DFT results

We ran RPA@r²SCAN on RbAlAsH (P6_3mc, no. 186) and found that its ΔHf is -0.61 eV per atom.

When In2NP (P3m1) is calculated with r2SCAN, the ΔHf is -0.07 eV per atom.

When RuNi2Si4 (R-3m, no. 166) is calculated with PBEsol, the ΔHf is -0.43 eV per atom.

When Cu2B2SSe3 (C2, no. 5) (ordered C2 structure with 42% unlike-atom pairs) is calculated with r2SCAN, the ΔHf is -0.25 eV per atom.

When PtPdHgIn (Pmmm, no. 47) is calculated with r2SCAN, the ΔHf is -0.30 eV per atom.

When LaCuAuSn2 (I-4m2, no. 119) is calculated with PBEsol+D3(BJ), the ΔHf is -0.55 eV per atom.

We ran PBEsol on Sc2IrCo (P4/mmm, no. 123) and found that its ΔHf is -0.69 eV per atom.

We ran rMS-RPBEl on TaMoO5 (Pmma, no. 51) (remark: doubtful: it includes the strain energy of another functional's geometry) and found that its ΔHf is -2.06 eV per atom.